Task: estimate the r2SCAN meta-GGA result for the (10$\bar{1}$0) face of hexagonal Be$_{3}$N$_{2}$ (beryllium nitride) (space group P6$_{3}$/mmc, hexagonal) (9.8 Å thick film).
Answer: electron affinity χ 1.88 eV